Simulation summary

r2SCAN gives an O atom (bonded to 1 In and 2 Ga at 1.85 to 2.23 Å) in amorphous indium-gallium oxide (1:5 In:Ga) (sample 5, generated by quenching, no defect introduced) (remark: such values missed their lab check; a learned potential made the glass) a quadrupole coupling C_Q of ¹⁷O of 4.55 MHz and a field-gradient asymmetry η of 0.56.

LAK on r2SCAN geometries gives an O atom (bonded to 2 Ga and 2 Zn; 2.78 Å from the defect) at interstitial H (charge -1; as a hydroxyl; nearest metals Ga at 2.4 Å, Ga at 2.4 Å, Zn at 2.6 Å, Ga at 3.2 Å and Ga at 3.3 Å) in amorphous InGaZnO$_4$ generated with a cooling rate of 3 K/ps (remark: such values missed their lab check; a learned potential made the glass; it may ionize in a larger cell; metals trap two of the electrons, and in HSE06 such forms are almost never as stable as charge +1) a quadrupole coupling C_Q of ¹⁷O of 2.95 MHz.

LAK on r2SCAN geometries predicts that an O atom (bonded to 3 In and 1 Zn; 3.46 Å from the defect) at an O vacancy (charge +2; the missing O was bonded to 1 In and 3 Zn; nearest metals Zn at 1.8 Å, Zn at 2.0 Å, In at 2.7 Å, Zn at 2.7 Å and In at 3.3 Å) in amorphous indium-zinc oxide (2:1 In:Zn) (remark: such values missed their lab check; a learned potential made the glass) has a quadrupole coupling C_Q of ¹⁷O of -3.15 MHz.

r2SCAN predicts that an O atom (bonded to 3 Ga; 2.84 Å from the defect) at an O vacancy holding two H (charge 0; as two H on metals; the missing O was bonded to 3 Ga; nearest metals Ga at 1.9 Å, Ga at 2.3 Å, Ga at 2.4 Å, Ga at 2.9 Å and Ga at 3.0 Å) in amorphous In-Ga oxide (In:Ga = 1:2) (remark: such values missed their lab check; a learned potential made the glass) has a quadrupole coupling C_Q of ¹⁷O of 6.38 MHz and a field-gradient asymmetry η of 0.26.

r2SCAN predicts that an O atom (bonded to 3 Ga; 3.43 Å from the defect) at an O vacancy with one H 2.5 Å away (charge -1; as H on metal; the missing O was bonded to 2 Ga and 2 Zn; the metals nearest to the vacant site are Zn at 1.6 Å, Ga at 2.1 Å, Ga at 2.2 Å, Zn at 2.4 Å and Ga at 3.6 Å) in amorphous Ga-Zn oxide (Ga:Zn = 2:1) (remark: such values missed their lab check; a learned potential made the glass; metals trap two of the electrons) has a quadrupole coupling C_Q of ¹⁷O of 6.55 MHz and a field-gradient asymmetry η of 0.11.

LAK on r2SCAN geometries gives an O atom (bonded to 1 In, 1 Ga and 2 Zn; 3.02 Å from the defect) at an O vacancy (charge +2; the missing O was bonded to 2 In and 1 Zn; nearest metals In at 2.3 Å, In at 2.5 Å, Zn at 2.8 Å, Ga at 2.9 Å and Ga at 3.0 Å) in amorphous In-Ga-Zn-O (In:Ga:Zn = 2:1:3) (remark: such values missed their lab check; a learned potential made the glass) a quadrupole coupling C_Q of ¹⁷O of 1.69 MHz.

HSE06 on r2SCAN geometries gives an O atom (bonded to 3 In and 1 Ga; 3.59 Å from the defect) at interstitial H (charge +1; as a hydroxyl; nearest metals In at 2.5 Å, In at 2.6 Å, In at 2.8 Å, Ga at 2.9 Å and In at 3.0 Å) in amorphous indium-gallium oxide (2:1 In:Ga) (remark: such values missed their lab check; a learned potential made the glass; includes a lasting rearrangement of the glass) a quadrupole coupling C_Q of ¹⁷O of 1.65 MHz.

LAK on r2SCAN geometries predicts that an O atom (bonded to 1 Ga and 2 Zn; 3.55 Å from the defect) at interstitial H (charge +1; as a hydroxyl; nearest metals Ga at 2.4 Å, Zn at 2.6 Å, Ga at 2.7 Å, Zn at 2.9 Å and Ga at 3.1 Å) in amorphous gallium-zinc oxide (1:1 Ga:Zn) (remark: such values missed their lab check; a learned potential made the glass) has a quadrupole coupling C_Q of ¹⁷O of 2.37 MHz.

r2SCAN predicts that an O atom (bonded to 2 Ga and 1 Zn; 3.00 Å from the defect) at an O vacancy holding one H (charge +1; as H on metal; the missing O was bonded to 1 In, 2 Ga and 1 Zn; nearest metals Ga at 1.8 Å, Zn at 2.1 Å, Ga at 2.3 Å, In at 2.4 Å and Ga at 3.5 Å) in amorphous In-Ga-Zn-O (In:Ga:Zn = 1:4:1) (remark: such values missed their lab check; a learned potential made the glass) has a quadrupole coupling C_Q of ¹⁷O of 3.51 MHz and a field-gradient asymmetry η of 0.82.

r2SCAN predicts that an O atom (bonded to 3 In at 2.04 to 2.07 Å) in amorphous indium-zinc oxide (5:1 In:Zn) (sample 3, generated by quenching, no defect introduced) (remark: such values missed their lab check; a learned potential made the glass) has a quadrupole coupling C_Q of ¹⁷O of 5.07 MHz and a field-gradient asymmetry η of 0.41.

r2SCAN predicts that an O atom (bonded to 3 In; 2.86 Å from the defect) at an O vacancy holding two H (charge +2; as one H on metal and a hydroxyl; the missing O was bonded to 4 In; nearest metals In at 2.1 Å, In at 2.1 Å, In at 2.4 Å, In at 2.6 Å and In at 3.5 Å) in In$_2$O$_3$ (amorphous) (remark: such values missed their lab check; a learned potential made the glass) has a quadrupole coupling C_Q of ¹⁷O of -5.23 MHz and a field-gradient asymmetry η of 0.65.

LAK on r2SCAN geometries gives an O atom (bonded to 2 Ga and 1 Zn; 3.49 Å from the defect) at interstitial H (charge +1; as a hydroxyl; nearest metals Ga at 2.5 Å, Zn at 2.6 Å, Ga at 2.7 Å, In at 2.7 Å and In at 2.8 Å) in amorphous In-Ga-Zn-O (In:Ga:Zn = 1:1:2) (remark: such values missed their lab check; a learned potential made the glass; includes a lasting rearrangement of the glass) a quadrupole coupling C_Q of ¹⁷O of 5.02 MHz.

r2SCAN gives an O atom (bonded to 3 In and 1 Ga at 2.03 to 2.21 Å) in amorphous indium-gallium oxide (3:1 In:Ga) (sample 8, generated by quenching, no defect introduced) (remark: such values missed their lab check; a learned potential made the glass) a quadrupole coupling C_Q of ¹⁷O of 2.32 MHz and a field-gradient asymmetry η of 0.68.

LAK on r2SCAN geometries gives an O atom (neighbours Zn at 1.95 Å (which has 4 O), Zn at 1.97 Å (4 O), Zn at 2.01 Å (4 O), Ga at 2.05 Å (3 O); 2.4 Å from the defect) at an O vacancy holding one H (charge -1; as H on metal; the missing O was bonded to 2 Ga and 1 Zn; nearest metals Ga at 1.4 Å, Ga at 1.6 Å, Zn at 1.7 Å, Zn at 3.2 Å and Zn at 3.3 Å) in amorphous gallium-zinc oxide (1:5 Ga:Zn) (remark: such values missed their lab check; a learned potential made the glass; it may ionize in a larger cell; metals trap two of the electrons, and in HSE06 such forms are almost never as stable as charge +1) a quadrupole coupling C_Q of ¹⁷O of -2.44 MHz and a field-gradient asymmetry η of 0.41.

HSE06 on r2SCAN geometries gives an O atom (bonded to 1 In, 1 Ga and 1 Zn; 3.03 Å from the defect) at interstitial H (charge +1; as a hydroxyl; nearest metals Ga at 2.4 Å, Zn at 2.4 Å, Ga at 2.9 Å, Zn at 3.0 Å and In at 3.3 Å) in amorphous In-Ga-Zn-O (In:Ga:Zn = 2:1:2) (remark: such values missed their lab check; a learned potential made the glass) a quadrupole coupling C_Q of ¹⁷O of -3.72 MHz.

r2SCAN predicts that an O atom (bonded to 1 In, 1 Ga and 2 Zn; to 1 In, 1 Ga and 1 Zn without the defect; 3.03 Å from the defect) at interstitial H (charge +1; as a hydroxyl; nearest metals Zn at 2.3 Å, Ga at 2.4 Å, In at 2.6 Å, Ga at 3.0 Å and In at 3.0 Å) in amorphous In-Ga-Zn oxide (In:Ga:Zn = 3:2:1) (remark: such values missed their lab check; a learned potential made the glass; the sign means little, as η is near 1) has a quadrupole coupling C_Q of ¹⁷O of -2.55 MHz and a field-gradient asymmetry η of 0.98.

HSE06 on r2SCAN geometries gives an O atom (bonded to 1 In and 3 Zn; 3.91 Å from the defect) at interstitial H (charge -1; as a hydroxyl; nearest metals Zn at 2.3 Å, In at 2.4 Å, Zn at 2.5 Å, Zn at 2.6 Å and In at 3.1 Å) in amorphous indium-zinc oxide (1:2 In:Zn) (remark: such values missed their lab check; a learned potential made the glass; it may ionize in a larger cell; metals trap two of the electrons, and in HSE06 such forms are almost never as stable as charge +1; includes a lasting rearrangement of the glass; the sign means little, as η is near 1) a quadrupole coupling C_Q of ¹⁷O of -2.50 MHz.

HSE06 on r2SCAN geometries gives an O atom (bonded to 2 Ga and 1 Zn at 1.83 to 2.00 Å) (the lower in coupling of 2 such) in amorphous gallium-zinc oxide (5:1 Ga:Zn) (sample 5, generated by quenching, no defect introduced) (remark: such values missed their lab check; a learned potential made the glass) a quadrupole coupling C_Q of ¹⁷O of -5.51 MHz.

r2SCAN predicts that an O atom (bonded to 2 In and 2 Zn; 3.00 Å from the defect) at interstitial H (charge +1; as a hydroxyl; nearest metals Ga at 2.5 Å, Zn at 2.5 Å, Zn at 2.6 Å, In at 2.8 Å and Ga at 3.0 Å) in amorphous In-Ga-Zn-O (In:Ga:Zn = 1:2:1) (remark: such values missed their lab check; a learned potential made the glass; the sign means little, as η is near 1) has a quadrupole coupling C_Q of ¹⁷O of -2.39 MHz and a field-gradient asymmetry η of 0.98.

HSE06 on r2SCAN geometries predicts that an O atom (bonded to 3 Ga; 3.49 Å from the defect) at an O vacancy holding one H (charge -1; as H on metal; the missing O was bonded to 1 In, 2 Ga and 1 Zn; nearest metals In at 1.6 Å, Ga at 2.0 Å, Ga at 2.1 Å, Zn at 2.7 Å and Ga at 3.5 Å) in amorphous In-Ga-Zn-O (In:Ga:Zn = 2:3:1) (remark: such values missed their lab check; a learned potential made the glass; it may ionize in a larger cell; metals trap two of the electrons, and in HSE06 such forms are almost never as stable as charge +1) has a quadrupole coupling C_Q of ¹⁷O of 5.07 MHz.

HSE06 on r2SCAN geometries predicts that an O atom (bonded to 4 Ga; 3.84 Å from the defect) at an O vacancy (charge +2; the missing O was bonded to 3 Ga; nearest metals Ga at 1.6 Å, Ga at 2.1 Å, Ga at 2.2 Å, Ga at 3.1 Å and Ga at 3.3 Å) in Ga$_2$O$_3$ (amorphous) (remark: such values missed their lab check; a learned potential made the glass; includes a lasting rearrangement of the glass; the sign means little, as η is near 1) has a quadrupole coupling C_Q of ¹⁷O of -3.24 MHz.

r2SCAN predicts that an O atom (bonded to 2 In and 2 Zn; 3.67 Å from the defect) at interstitial H (charge -1; as H on metal; nearest metals Zn at 1.7 Å, Zn at 1.8 Å, Zn at 2.4 Å, Zn at 3.0 Å and Zn at 3.3 Å) in amorphous indium-zinc oxide (1:3 In:Zn) (remark: such values missed their lab check; a learned potential made the glass; it may ionize in a larger cell; usually not the lowest form at this charge) has a quadrupole coupling C_Q of ¹⁷O of 2.56 MHz and a field-gradient asymmetry η of 0.85.

HSE06 on r2SCAN geometries predicts that an O atom (bonded to 3 In and 1 Ga; 3.12 Å from the defect) at an O vacancy with one H 2.5 Å away (charge -1; as H on metal; the missing O was bonded to 3 In and 1 Zn; the metals nearest to the vacant site are In at 1.6 Å, In at 1.8 Å, Zn at 2.7 Å, In at 2.7 Å and In at 3.3 Å) in amorphous In-Ga-Zn oxide (In:Ga:Zn = 5:1:3) (remark: such values missed their lab check; a learned potential made the glass; metals trap two of the electrons, and in HSE06 such forms are almost never as stable as charge +1) has a quadrupole coupling C_Q of ¹⁷O of -1.87 MHz.

LAK on r2SCAN geometries predicts that an O atom (bonded to 4 Zn; 3.15 Å from the defect) at interstitial H (charge -1; as a hydroxyl; nearest metals Zn at 2.4 Å, Zn at 2.4 Å, Zn at 2.4 Å, Zn at 2.7 Å and Ga at 2.9 Å) in amorphous gallium-zinc oxide (1:2 Ga:Zn) (remark: such values missed their lab check; a learned potential made the glass; it may ionize in a larger cell; metals trap two of the electrons, and in HSE06 such forms are almost never as stable as charge +1; includes a lasting rearrangement of the glass) has a quadrupole coupling C_Q of ¹⁷O of -2.87 MHz.

LAK on r2SCAN geometries predicts that an O atom (bonded to 3 In and 1 Ga; 2.99 Å from the defect) at interstitial H (charge +1; as a hydroxyl; nearest metals Ga at 2.5 Å, In at 2.6 Å, In at 2.9 Å, Ga at 3.1 Å and Ga at 3.2 Å) in amorphous indium-gallium oxide (1:1 In:Ga) (remark: such values missed their lab check; a learned potential made the glass) has a quadrupole coupling C_Q of ¹⁷O of -2.29 MHz.